NpF3 (P63/mmc): calculated and measured properties

Lattice constant c: calculated: DFT-PBEsol 7.186 Å | experiment: 7.288 Å (LaF3 type (tysonite))